Calculated properties

## tungsten dichloride dioxide (Fmm2, #42)
an independent-particle absorption spectrum (r2SCAN+D4, shifted to HSE06's gap) results
independent-particle electronic dielectric constant: 4.47
long-wavelength birefringence in the independent-particle approximation: 0.278
zero-frequency IPA refractive index n(0): 2.11
calculated absorption onset relative to the band gap: 0.03 eV

## Mg3SbAs (R-3, #148)
r2SCAN with independent particles and r2SCAN's gap results
independent-particle electronic dielectric constant: 9.61
variation of the optical absorption onset with polarisation: 0.20 eV